{"compound": "delafossite CuAlO2", "space_group": "R-3m", "system": "-2% uniaxial strain along [0001]", "method": "MS-PBEl", "calculated energy band gap [eV]": 2.14}